First-principles data

compound; space group; system; method; remark; E_f [eV]
AlNZr2; P63/mmc, #194; neutral vacant Al site, 32-atom host supercell, chemical potentials taken from the elemental phases; PET-OMat-S (machine-learned potential); -; 2.6
AlN3Ti2; P-1, #2; neutral vacant Al site, 36-atom host supercell, chemical potentials taken from the elemental phases; optB88-vdW; doubtful: it includes the strain energy of another functional's geometry; 0.9
TaNb4N5; P-6m2; neutral N vacancy (site 2 of 3), 40-atom cell, from the pure elements; r2SCAN; -; 4.9
GeHfO8Zr2; Pm, #6; neutral interstitial Li, 24-atom host supercell, chemical potentials taken from the elemental phases; PBE; doubtful: it includes the strain energy of another functional's geometry; -0.5